{"formula": "Mg2Cd6TeSSe6", "sg": "#1", "xc": "HSE", "MgCd3SSe3–MgCd3TeSe3 mixing energy (Cm endmembers as reference) [meV/atom]": 0.960}